As on Ga's site with added H near the interface of Al2O3 on cation-terminated In0.5Ga0.5As(001), 9.3 Å into In0.5Ga0.5As from its cation-terminated (001) underside, which forms interface 2 with Al2O3
functional: HISS
remark: one site in one model; shallow levels aren't counted; the passivant doesn't stay bonded at the defect
stable charge across the gap of In0.5Ga0.5As: 1 e